We ran spin-polarised G0W0 from HSE06 on MoFeMn₂O₆ (space group P1) and found that its HSE06+G0W0 offset of the lowest empty d level above the conduction band minimum is 0.00 eV. We ran r2SCAN+rVV10 on the (131) surface of CNS₂F₅ (space group P-1) and found that its specific surface energy is 0.13 J/m².